[RPBE ΔSCF on r2SCAN+rVV10 geometries] Ru(0001) fully covered with fcc-site H, surface Ru atom (bonded to 2 H and 9 Ru, and to 2 C of the adsorbate; 0.2 Å above the adsorbate-free surface's top heavy atom) beside intact adsorbed C2H2, at a coverage of 0.99/nm² (remark: at best metastable, as a reacted form is lower; a bond of the surface opens): Ru 3d5/2 BE (vs. EF, one-point calibration to experiment) = 279.99 eV, ΔBE(Ru 3d5/2) vs. the substrate peak = -0.01 eV
[PBEsol ΔSCF on r2SCAN+rVV10 geometries] clean RuAl(110), surface Ru atom (bonded to 6 Al and 4 Ru, and to N of the adsorbate; 0.1 Å above the adsorbate-free surface's top heavy atom) beside intact adsorbed EtNH2, at a coverage of 1.00/nm² (remark: its lab check passed, but had no case like this; its calibration, in a metal, may not carry over): Ru 3d5/2 BE (vs. EF, one-point calibration to experiment) = 278.89 eV